DFT results

rhombohedral Sn2GeSi [R3m, rhombohedral], neutral Sn on the Si site, 28 atoms/cell by DFT (PBEsol) -> calculated energy separation between the highest filled and lowest empty states 0.000 eV